Compound & Space group & Theory & Result & lab value \\
\hline
C$_{13}$H$_{12}$N$_4$O$_7$ & P$\bar{1}$ & r2SCAN+rVV10 shifted to the HSE06 gap & refractive index at 589 nm (at 43° from b) 1.50; refractive index at 589 nm (at 10° from c) 2.06; refractive index at 589 nm (at 33° from a) 2.27 & - \\
Y2Te5O13 & P-1 & r2SCAN+rVV10 shifted to the HSE06 gap & refractive index at 589 nm (at 40° from c) 2.10; refractive index at 589 nm (at 15° from b) 2.13; refractive index at 589 nm (at 38° from a) 2.17 & - \\
BiInCl$_6$ & C2 & r2SCAN+rVV10 shifted to the HSE06 gap & refractive index at 589 nm (nearly perpendicular to the ab plane) 1.97; refractive index at 589 nm (at 3° from a) 2.03; refractive index at 589 nm (along b) 2.03 & - \\
Ba2Cu7(AsO4)6 & P-1 & r2SCAN shifted to the HSE06 gap & refractive index at 589 nm (at 16° from b) 1.84; refractive index at 589 nm (at 21° from a) 1.90; refractive index at 589 nm (at 26° from c) 1.94 & - \\
Rb$_3$Ce$_3$HfS$_8$ & R$\bar{3}$m & r2SCAN+rVV10 shifted to the HSE06 gap & refractive index at 589 nm (across c) 2.14; refractive index at 589 nm (along c) 1.98 & - \\
RbAmGeS$_4$ & P2$_1$ & r2SCAN+rVV10 shifted to the HSE06 gap & refractive index at 589 nm (perpendicular to the ab plane) 2.25; refractive index at 589 nm (along b) 2.48; refractive index at 589 nm (along a) 2.61 & - \\
Mg(NH$_3$)$_2$Cl$_2$ & C2/m & r2SCAN+rVV10 shifted to the HSE06 gap & refractive index at 589 nm (at 18° from a) 1.61; refractive index at 589 nm (along b) 1.65; refractive index at 589 nm (at 19° from c) 1.65 & - \\
Cs4Na2BiAs & P-6m2 & r2SCAN shifted to the HSE06 gap+SOC & refractive index at 589 nm (across c) 2.60; refractive index at 589 nm (along c) 2.49 & - \\
Nb$_2$Ni$_3$Se$_8$ & Pbam & r2SCAN shifted to the HSE06 gap & refractive index at 589 nm (along a) 3.40; refractive index at 589 nm (along b) 3.55; refractive index at 589 nm (along c) 4.13 & - \\
NaScS$_2$O$_8$ & C2/m & r2SCAN shifted to the HSE06 gap & refractive index at 589 nm (along b) 1.62; refractive index at 589 nm (at 39° from a) 1.62; refractive index at 589 nm (at 39° from c) 1.63 & NaScS2O8 (β): refractive index 1.565 (single crystal, at 589 nm, least principal value) \\
Cr$_2$F$_7$ & Imma & r2SCAN+U shifted to the HSE06 gap & refractive index at 589 nm (along a) 1.56; refractive index at 589 nm (along b) 1.59; refractive index at 589 nm (along c) 1.75 & - \\
SrGaAtO$_6$ & P$\bar{3}$1c & r2SCAN shifted to the HSE06 gap & refractive index at 589 nm (across c) 2.04; refractive index at 589 nm (along c) 1.93 & - \\
Sn$_3$Se$_2$Cl$_2$ & C2/m & r2SCAN+rVV10 shifted to the HSE06 gap & refractive index at 589 nm (at 20° from a) 3.28; refractive index at 589 nm (along b) 3.58; refractive index at 589 nm (at 31° from c) 5.00 & - \\
KTlPb$_2$Br$_6$ & R3 & r2SCAN+rVV10 shifted to the HSE06 gap & refractive index at 589 nm (across c) 2.21; refractive index at 589 nm (along c) 2.16 & - \\
Ac$_2$BiH$_3$ & C2/m & r2SCAN shifted to the HSE06 gap & refractive index at 589 nm (along b) 3.56; refractive index at 589 nm (at 5° from a) 3.65; refractive index at 589 nm (nearly perpendicular to the ab plane) 4.23 & - \\
SrPdO3 & C2221 & r2SCAN shifted to the HSE06 gap & refractive index at 589 nm (along a) 2.74; refractive index at 589 nm (along b) 2.81; refractive index at 589 nm (along c) 3.03 & - \\